DFT results

Calculations on a Ga atom (bonded to 4 O at 1.83 to 1.86 Å) (the lower in coupling of 2 such) in melt-quenched amorphous InGaZnO₄ (quench rate 3 K/ps) (sample 7, generated by quenching, no defect introduced) with r²SCAN with semicore states (remark: such values missed their lab check; a learned potential made the glass) yield a C_Q(⁷¹Ga) of -16.3 MHz.